{"formula": "Li4Pd3PtO8", "sg": "C2/m", "xc": "r2SCAN meta-GGA", "average atomic basin volume of lithium from Bader analysis [Å³]": 3.2, "average atomic basin volume of palladium from Bader analysis [Å³]": 14.3, "average atomic basin volume of platinum from Bader analysis [Å³]": 12.3, "average atomic basin volume of oxygen from Bader analysis [Å³]": 12.0}
{"formula": "ZrAl2Si", "sg": "I4/mmm", "xc": "r2SCAN meta-GGA", "average atomic basin volume of zirconium from Bader analysis [Å³]": 15.0, "average atomic basin volume of aluminum from Bader analysis [Å³]": 15.2, "average atomic basin volume of silicon from Bader analysis [Å³]": 21.1}
{"formula": "ScGaAl2O6", "sg": "C2/c", "xc": "r2SCAN meta-GGA", "average atomic basin volume of scandium from Bader analysis [Å³]": 8.2, "average atomic basin volume of gallium from Bader analysis [Å³]": 7.2, "average atomic basin volume of aluminum from Bader analysis [Å³]": 3.6, "average atomic basin volume of oxygen from Bader analysis [Å³]": 13.9}
{"formula": "Pd2PtGa", "sg": "P4/mmm", "xc": "r2SCAN meta-GGA", "average atomic basin volume of palladium from Bader analysis [Å³]": 15.0, "average atomic basin volume of platinum from Bader analysis [Å³]": 17.8, "average atomic basin volume of gallium from Bader analysis [Å³]": 11.2}
{"formula": "Mn4Pt15Al", "sg": "P4/mmm", "xc": "r2SCAN meta-GGA", "average atomic basin volume of manganese from Bader analysis [Å³]": 9.6, "average atomic basin volume of platinum from Bader analysis [Å³]": 17.0, "average atomic basin volume of aluminum from Bader analysis [Å³]": 5.1}
{"formula": "La8As3NTe4", "sg": "R-3m", "xc": "r²SCAN+rVV10", "average atomic basin volume of lanthanum from Bader analysis [Å³]": 23.6, "average atomic basin volume of arsenic from Bader analysis [Å³]": 34.4, "average atomic basin volume of nitrogen from Bader analysis [Å³]": 21.1, "average atomic basin volume of tellurium from Bader analysis [Å³]": 41.7}
{"formula": "ullmannite (nickel antimony sulfide)", "xc": "r2SCAN meta-GGA", "average atomic basin volume of nickel from Bader analysis [Å³]": 12.0, "average atomic basin volume of antimony from Bader analysis [Å³]": 20.8, "average atomic basin volume of sulfur from Bader analysis [Å³]": 19.4}
{"formula": "C10H18I2O4Sn", "sg": "C2/c", "xc": "r²SCAN+rVV10", "average atomic basin volume of tin from Bader analysis [Å³]": 15.7, "average atomic basin volume of hydrogen from Bader analysis [Å³]": 6.8, "average atomic basin volume of carbon from Bader analysis [Å³]": 8.7, "average atomic basin volume of oxygen from Bader analysis [Å³]": 15.6, "average atomic basin volume of iodine from Bader analysis [Å³]": 52.3}
{"formula": "C9H4OF4", "sg": "P1", "xc": "r²SCAN+rVV10", "average atomic basin volume of carbon from Bader analysis [Å³]": 9.5, "average atomic basin volume of hydrogen from Bader analysis [Å³]": 5.8, "average atomic basin volume of oxygen from Bader analysis [Å³]": 13.5, "average atomic basin volume of fluorine from Bader analysis [Å³]": 14.8}
{"formula": "La2Se3", "sg": "R-3c", "xc": "r²SCAN+rVV10", "average atomic basin volume of lanthanum from Bader analysis [Å³]": 23.0, "average atomic basin volume of selenium from Bader analysis [Å³]": 39.9}
{"formula": "CsFePdF6", "sg": "P312", "xc": "r²SCAN+U", "average atomic basin volume of cesium from Bader analysis [Å³]": 37.3, "average atomic basin volume of iron from Bader analysis [Å³]": 7.3, "average atomic basin volume of palladium from Bader analysis [Å³]": 15.8, "average atomic basin volume of fluorine from Bader analysis [Å³]": 16.0}
{"formula": "alpha-gallium phosphate", "xc": "r2SCAN meta-GGA", "average atomic basin volume of gallium from Bader analysis [Å³]": 8.5, "average atomic basin volume of phosphorus from Bader analysis [Å³]": 2.7, "average atomic basin volume of oxygen from Bader analysis [Å³]": 16.4}
{"formula": "Li2CdSiO4", "sg": "Pmn21", "xc": "r2SCAN meta-GGA", "average atomic basin volume of lithium from Bader analysis [Å³]": 3.0, "average atomic basin volume of cadmium from Bader analysis [Å³]": 16.1, "average atomic basin volume of silicon from Bader analysis [Å³]": 2.8, "average atomic basin volume of oxygen from Bader analysis [Å³]": 15.6}
{"formula": "CsBC4N4", "sg": "I41/a", "xc": "r2SCAN meta-GGA", "average atomic basin volume of cesium from Bader analysis [Å³]": 38.0, "average atomic basin volume of boron from Bader analysis [Å³]": 1.9, "average atomic basin volume of carbon from Bader analysis [Å³]": 12.0, "average atomic basin volume of nitrogen from Bader analysis [Å³]": 23.5}
{"formula": "CmS2", "sg": "P21/c", "xc": "r2SCAN meta-GGA", "mean atomic basin volume of curium from Bader analysis [Å³]": 18.5, "average atomic basin volume of sulfur from Bader analysis [Å³]": 22.7}
{"formula": "Y3IrPd2Al3", "sg": "P-62m", "xc": "r2SCAN meta-GGA", "average atomic basin volume of yttrium from Bader analysis [Å³]": 15.5, "average atomic basin volume of iridium from Bader analysis [Å³]": 37.1, "average atomic basin volume of palladium from Bader analysis [Å³]": 29.1, "average atomic basin volume of aluminum from Bader analysis [Å³]": 11.8}
{"formula": "CuAu5Zn4", "sg": "P4/mmm", "xc": "r2SCAN meta-GGA", "average atomic basin volume of copper from Bader analysis [Å³]": 11.1, "average atomic basin volume of gold from Bader analysis [Å³]": 19.6, "average atomic basin volume of zinc from Bader analysis [Å³]": 11.2}
{"formula": "Ba2YO3F", "sg": "P4/nmm", "xc": "r2SCAN meta-GGA", "average atomic basin volume of barium from Bader analysis [Å³]": 25.8, "average atomic basin volume of yttrium from Bader analysis [Å³]": 12.0, "average atomic basin volume of oxygen from Bader analysis [Å³]": 16.3, "average atomic basin volume of fluorine from Bader analysis [Å³]": 17.7}
{"formula": "Cu2TaS4", "sg": "P-42m", "xc": "r²SCAN+rVV10", "average atomic basin volume of copper from Bader analysis [Å³]": 13.4, "average atomic basin volume of tantalum from Bader analysis [Å³]": 13.7, "average atomic basin volume of sulfur from Bader analysis [Å³]": 27.2}
{"formula": "ScGaGe2", "sg": "I4/mmm", "xc": "r2SCAN meta-GGA", "average atomic basin volume of scandium from Bader analysis [Å³]": 11.3, "average atomic basin volume of gallium from Bader analysis [Å³]": 18.0, "average atomic basin volume of germanium from Bader analysis [Å³]": 20.6}
{"formula": "TiNiRuPt", "sg": "Pmmm", "xc": "r2SCAN meta-GGA", "average atomic basin volume of titanium from Bader analysis [Å³]": 8.7, "average atomic basin volume of nickel from Bader analysis [Å³]": 11.3, "average atomic basin volume of ruthenium from Bader analysis [Å³]": 15.7, "average atomic basin volume of platinum from Bader analysis [Å³]": 18.2}
{"formula": "AgZr6N4", "sg": "Cmcm", "xc": "r2SCAN meta-GGA", "average atomic basin volume of silver from Bader analysis [Å³]": 26.2, "average atomic basin volume of zirconium from Bader analysis [Å³]": 13.7, "average atomic basin volume of nitrogen from Bader analysis [Å³]": 13.0}
{"formula": "Cr5P3", "sg": "I4/mcm", "xc": "r2SCAN meta-GGA", "average atomic basin volume of chromium from Bader analysis [Å³]": 9.9, "average atomic basin volume of phosphorus from Bader analysis [Å³]": 15.6}
{"formula": "GeSe", "sg": "Pmmn", "xc": "r2SCAN meta-GGA", "average atomic basin volume of germanium from Bader analysis [Å³]": 19.4, "average atomic basin volume of selenium from Bader analysis [Å³]": 28.1}
{"formula": "Na2OsCdH6", "sg": "P-3m1", "xc": "r2SCAN meta-GGA", "average atomic basin volume of sodium from Bader analysis [Å³]": 10.1, "average atomic basin volume of osmium from Bader analysis [Å³]": 19.4, "average atomic basin volume of cadmium from Bader analysis [Å³]": 26.9, "average atomic basin volume of hydrogen from Bader analysis [Å³]": 10.2}
{"formula": "CsHgIBr2", "sg": "P21/m", "xc": "r²SCAN+rVV10", "average atomic basin volume of cesium from Bader analysis [Å³]": 38.2, "average atomic basin volume of mercury from Bader analysis [Å³]": 24.8, "average atomic basin volume of iodine from Bader analysis [Å³]": 49.8, "average atomic basin volume of bromine from Bader analysis [Å³]": 36.4}
{"formula": "BaCaNiF7", "sg": "P21/c", "xc": "r²SCAN+U", "average atomic basin volume of barium from Bader analysis [Å³]": 23.8, "average atomic basin volume of calcium from Bader analysis [Å³]": 11.5, "average atomic basin volume of nickel from Bader analysis [Å³]": 7.1, "average atomic basin volume of fluorine from Bader analysis [Å³]": 13.8}
{"formula": "FrAgF3", "sg": "I4/mcm", "xc": "r2SCAN meta-GGA", "average atomic basin volume of francium from Bader analysis [Å³]": 34.9, "average atomic basin volume of silver from Bader analysis [Å³]": 15.3, "average atomic basin volume of fluorine from Bader analysis [Å³]": 14.3}
{"formula": "HfNb4In", "sg": "Cmmm", "xc": "r2SCAN meta-GGA", "average atomic basin volume of hafnium from Bader analysis [Å³]": 17.7, "average atomic basin volume of niobium from Bader analysis [Å³]": 19.1, "average atomic basin volume of indium from Bader analysis [Å³]": 22.8}
{"formula": "CrSiTe4", "sg": "C2/m", "xc": "r²SCAN+rVV10", "average atomic basin volume of chromium from Bader analysis [Å³]": 11.9, "average atomic basin volume of silicon from Bader analysis [Å³]": 14.1, "average atomic basin volume of tellurium from Bader analysis [Å³]": 33.2}
{"formula": "Ba4SbPCl2", "sg": "P2/m", "xc": "r²SCAN+rVV10", "average atomic basin volume of barium from Bader analysis [Å³]": 30.5, "average atomic basin volume of antimony from Bader analysis [Å³]": 55.2, "average atomic basin volume of phosphorus from Bader analysis [Å³]": 45.3, "average atomic basin volume of chlorine from Bader analysis [Å³]": 36.9}
{"formula": "Sr2Ag4SbAs3", "sg": "P-4m2", "xc": "r2SCAN meta-GGA", "average atomic basin volume of strontium from Bader analysis [Å³]": 20.0, "average atomic basin volume of silver from Bader analysis [Å³]": 21.4, "average atomic basin volume of antimony from Bader analysis [Å³]": 28.1, "average atomic basin volume of arsenic from Bader analysis [Å³]": 26.1}